Computed values

Q: What does HSE give for the (110) surface of HfTiMoPd (P4mm) (9.1 Å film) (remark: doubtful: it includes the strain energy of another functional's geometry)?
A: The surface energy γ is 2.17 J/m².